DFT results

AmCuOS [P4/nmm] by r2SCAN → states at the Fermi level per eV per atom of its element (Cu 3d) 0.16, states at the Fermi level per eV per atom of its element (Am 6d) 0.050, states at the Fermi level per eV per atom of its element (Am 5f) 1.03, states at the Fermi level per eV per atom of its element (O 2p) 0.15, states at the Fermi level per eV per atom of its element (S 3p) 0.23
AuIn12La4 [Im-3m] by r2SCAN → electrons per atom (filled shells, La 5d) 2.4, band centre from the Fermi level (filled shells, La 5d) -2.20 eV, electrons per atom (filled shells, La 4f) 0.1, band centre from the Fermi level (filled shells, La 4f) -1.17 eV, electrons per atom (filled shells, Au 5d) 9.6, band centre from the Fermi level (filled shells, Au 5d) -5.27 eV
Te8Tl4UY3 [R-3m] by r²SCAN+rVV10 shifted to the HSE06 gap → refractive index at 589 nm (across c) 3.14, refractive index at 589 nm (along c) 3.29
Sc2YZn3 [P4/mmm] by r2SCAN → bulk modulus 76 GPa
BGaTa2 [P6_3/mmc] by r2SCAN → absorption of a small sphere in water (400 to 700 nm) 12 μm²/μm³, absorption of a small sphere in water (700 to 1350 nm) 5.4 μm²/μm³
Cs3Hg2Cl2F5 [I4/mmm] by r²SCAN+rVV10 → gap slope with pressure 14.3 meV/GPa, computed gap slope with log volume -0.48 eV, hydrostatic bulk modulus 33.5 GPa
Ca2Ni3IrGa4 [P-4m2] by r2SCAN → field gradient Vzz (Ca) -0.42 ×10²¹ V/m², field gradient's asymmetry (Ca) 0.09, quadrupole coupling size (Ca) 0.416 MHz, highest NQR line (Ca) 0.089 MHz
GaSnSrZn2 [I4mm] by r2SCAN → bulk modulus 56 GPa